Relaxed structures from a DFT study of the reaction AlH3(N(CH3)3)* → AlH2(N(CH3)3)* + H* on Al-terminated Al3Ti(110) precovered with 3.6 CH3CH(CH3)O per nm²

They can include metastable forms and reference structures, such as a clean host or a free molecule. Learned potentials proposed many of the starting structures, and made any amorphous part.

A slab (Al66C15H35O5Ti18), relaxed in rev-vdW-DF2 with the first 48 atoms held:
139
Lattice="10.842 0 0 -2.7105 12.9145 0 0 0 27.5" pbc="T T F"
Al 1.355 2.152 6
Al 4.066 2.152 6
Al 6.776 2.152 6
Al 9.487 2.152 6
Al -1.355 6.457 6
Al 1.355 6.457 6
Al 4.066 6.457 6
Al 6.776 6.457 6
Al -1.355 10.762 6
Al 1.355 10.762 6
Al 4.066 10.762 6
Al 6.776 10.762 6
Al 0 0 7.355
Ti 2.711 0 7.355
Al 5.421 0 7.355
Ti 8.132 0 7.355
Ti 0 4.305 7.355
Al 2.71 4.305 7.355
Ti 5.421 4.305 7.355
Al 8.132 4.305 7.355
Al 0 8.61 7.355
Ti 2.711 8.61 7.355
Al 5.421 8.61 7.355
Ti 8.131 8.61 7.355
Al 1.355 2.152 8.71
Al 4.066 2.152 8.71
Al 6.776 2.152 8.71
Al 9.487 2.152 8.71
Al -1.355 6.457 8.71
Al 1.355 6.457 8.71
Al 4.066 6.457 8.71
Al 6.776 6.457 8.71
Al -1.355 10.762 8.71
Al 1.355 10.762 8.71
Al 4.066 10.762 8.71
Al 6.776 10.762 8.71
Ti 0 0 10.066
Al 2.711 0 10.066
Ti 5.421 0 10.066
Al 8.132 0 10.066
Al 0 4.305 10.066
Ti 2.71 4.305 10.066
Al 5.421 4.305 10.066
Ti 8.132 4.305 10.066
Ti 0 8.61 10.066
Al 2.711 8.61 10.066
Ti 5.421 8.61 10.066
Al 8.131 8.61 10.066
Al 4.071 2.132 11.428
Al 6.778 2.129 11.42
Al 9.502 2.148 11.418
Al 1.352 2.151 11.427
Al 1.336 6.466 11.397
Al 6.794 6.453 11.383
Al 9.467 6.461 11.406
Al -1.37 10.771 11.411
Al 1.341 10.758 11.415
Al 4.073 10.751 11.411
Al 6.785 10.765 11.407
Al 4.067 6.453 11.471
Ti 0.012 4.321 12.707
Ti 5.434 4.303 12.732
Ti 8.127 8.608 12.709
Al 0.003 0.002 12.826
Ti 2.693 8.622 12.781
Ti 0.001 12.9 12.758
Ti 5.42 12.89 12.762
Al 8.148 4.279 12.926
Al 2.708 12.871 12.851
Al 2.73 4.328 13.031
Al 5.409 8.549 13.007
Al -0.018 8.612 12.977
Al -1.247 6.4 14.046
Al 6.719 6.373 14.016
Al 1.372 6.477 14.026
Al 9.439 2.046 14.094
Al 1.423 2.062 14.104
Al 4.074 2.139 14.129
Al 6.784 2.107 14.125
Al -1.346 10.79 14.118
Al 1.346 10.774 14.072
Al 4.055 10.764 14.067
Al 6.747 10.755 14.094
Al 4.056 6.44 14.378
O 8.145 6.853 15.162
O 0.005 2.289 15.37
O 8.1 10.859 15.446
O 5.436 1.914 15.466
H -0.236 4.26 15.987
H 2.483 12.834 16.002
O 4.248 6.428 16.137
H 7.669 12.746 16.205
H -0.996 8.57 16.327
C 5.375 0.888 16.512
C -0.061 3.273 16.46
H 2.091 3.56 16.529
C 8.047 7.365 16.538
H 7.368 8.234 16.478
H 3.232 8.896 16.531
H 7.526 0.619 16.567
C 7.976 11.757 16.599
H -0.759 12.264 16.586
H 8.663 2.962 16.799
H 2.296 6.62 16.812
H 3.272 1.239 16.851
H 6.446 5.991 17.043
C -1.423 7.816 17.006
H 5.942 11.091 16.981
H -0.727 6.962 17.062
C 1.256 3.307 17.204
C 3.344 6.818 17.151
C 6.693 0.827 17.256
C -1.52 11.886 17.286
C 4.209 1.213 17.425
C 9.611 2.917 17.356
H 8.097 5.402 17.438
C 7.439 6.284 17.414
C 3.467 8.314 17.436
C 6.896 11.21 17.518
H 1.462 2.337 17.682
H 4.5 8.55 17.742
H -1.184 10.911 17.674
H 6.885 1.777 17.78
H 9.73 1.9 17.764
H 4.357 2.194 17.903
H 7.194 10.23 17.923
H 6.66 0.018 18.002
H 1.217 4.079 17.987
H -1.5 8.257 18.012
H -1.591 12.59 18.131
H 4.109 0.445 18.207
H 9.548 3.625 18.197
H 3.592 4.909 18.152
H 2.781 8.627 18.241
C 3.608 5.98 18.401
H 7.323 6.659 18.444
H 6.728 11.898 18.362
H 4.6 6.22 18.814
H 2.853 6.176 19.179
